{"formula": "Sn3Ge3Se4Te2", "sg": "Cm", "case": "Bi substituting for Te (next to 4 Ge and 2 Sn), 1 in 6", "xc": "DFT-PBEsol", "remark": "doubtful", "substitution energy [eV]": 1.0}
{"formula": "orthorhombic copper metagermanate", "xc": "PBEsol+SOC", "remark": "not the ground state; doubtful: the moment doesn't fit the electron count, so bands are partly filled on this k-mesh", "largest spin moment on one atom [μB]": 0.613, "largest orbital moment on one atom, in size [μB]": 0.038}
{"formula": "PdSnSe4", "case": "two-dimensional crystal", "xc": "HSEsol", "ionization energy [eV]": 6.3}
{"formula": "Zr2VCN2", "sg": "P3m1", "case": "Mo_V defect, substituted fraction x = 1/4", "xc": "MACE-MPA-0 (machine-learned potential)", "substitution energy [eV]": 0.5}
{"formula": "NbZn3", "sg": "P-6m2", "xc": "r2SCAN+D3(BJ)-ATM+SOC", "density of states within about 0.4 eV of the Fermi level [states/eV per atom]": 0.545}
{"formula": "Ir4Co", "sg": "I4/m", "xc": "PBEsol+DMFT", "largest lasting moment of a d shell in the paramagnet [μB]": 0.581, "largest instantaneous moment of a d shell [μB]": 1.598, "mass enhancement of the quasiparticles": 1.338}
{"formula": "TiNbF6", "sg": "Fm-3m", "xc": "PBEsol+DMFT", "largest lasting moment of a d shell in the paramagnet [μB]": 1.887, "largest instantaneous moment of a d shell [μB]": 2.044}
{"formula": "cubic titanium trialuminide", "case": "Au_Al defect, substituted fraction x = 1/24", "xc": "MS-PBEl", "density of states within about 0.4 eV of the Fermi level [states/eV per atom]": 0.490}
{"formula": "NaTaN2", "sg": "I-42d", "case": "(110)-oriented surface, 7.5 Å slab", "xc": "DFT (LDA)", "remark": "doubtful: it includes the strain energy of another functional's geometry", "surface energy [J/m2]": 2.1}
{"formula": "LaCrFeP2", "sg": "I-4m2", "case": "W_Cr defect, substituted fraction x = 1/5", "xc": "DFT-PBEsol", "lattice constant a [Å]": 3.782, "lattice constant c [Å]": 11.39, "mean distance from the doped site to its 4 nearest neighbours [Å]": 2.343, "change in volume per atom [%]": 1.590}
{"formula": "HfZrNb2N4", "sg": "P3m1", "xc": "PET-MAD-S 1.6 (machine-learned potential)", "shear modulus (Hill average) [GPa]": 176.8, "Young's modulus (Hill average) [GPa]": 426.2, "elastic constant C11 [GPa]": 488.1, "elastic constant C12 [GPa]": 143.8, "elastic constant C13 [GPa]": 91.05, "elastic constant C33 [GPa]": 544.5}
{"formula": "CoNi2", "sg": "C2/c", "case": "(001)-oriented surface, 12.0 Å slab", "xc": "DFT-HSE06", "work function [eV]": 4.1}